DFT results

trigonal Co$_7$Pd$_2$ (space group P$\bar{3}$1m, No. 162)
functional: optPBE-vdW
magnetic moment per atom: 1.37 Bohr magnetons per atom